Within ωB97M-V//ωB97X-D3(BJ), the gas-phase reaction FeF2(CO)3⁻ → FeF(CO)3 + F⁻ (remark: not checked against measurements; far from the other functionals; a ground state's spin is unsure) is found to have a dissociation energy at 0 K of 2.44 eV.

gaseous GeMe2Et (name: ethyldimethylgermanium) was studied in binary-encounter-Bethe (BEB) theory on Hartree-Fock orbitals with an ωB97M-V threshold (remark: not checked against measurements), where its total electron-impact ionization cross section at 8 eV equals 0.179 Å², its total electron-impact ionization cross section at 10 eV equals 0.595 Å², its total electron-impact ionization cross section at 12 eV equals 1.20 Å², its total electron-impact ionization cross section at 15 eV equals 2.52 Å², its total electron-impact ionization cross section at 20 eV equals 6.07 Å² and its total electron-impact ionization cross section at 30 eV equals 11.0 Å².